Si2C (disilicon carbide) in No. 119, (100) surface, film 9.7 angstroms in thickness | r²SCAN+rVV10 (remark: doubtful: the k-mesh, or the interpolation on it, may be too coarse) | workfunction: 4.6 eV
NbIr8 in I4/mmm, (110) surface, 17.4 Å film | PBEsol | mean density of states in a window of roughly ±0.2 eV centred on E_F: 1.007 states/eV per atom
Ru2NiAg in Cmmm, In substituting for Ag, 1 in 9 | r2SCAN | mean density of states in a window of roughly ±0.4 eV centred on E_F: 1.353 states/eV per atom
Ag2SbF8(001) slab in No. 12, film 8.8 angstroms in thickness | HSE06 (remark: doubtful: it includes the strain energy of another functional's geometry) | surface energy σ: 0.1 J m-2
Fe2CoPt3, film, in (010) orientation,, ~11 Å slab cut parallel to {110} of the tetragonal parent structure, with Mn occupying the outermost Fe sites | HSE06 | net magnetic moment μ: 1.7 μ_B/atom
BaScCuTe3 in Cmcm, neutral H interstitial, 36-atom cell, from the pure elements | r²SCAN+D3(BJ) | energy of formation: 1.5 eV
FeCo4PtNi6 in No. 71 | PBEsol | E_form: 0.0 eV per atom
Ba2AuP in R-3m, (11-20) surface, 4.6 Å film | r2SCAN | surface energy σ: 0.5 J m-2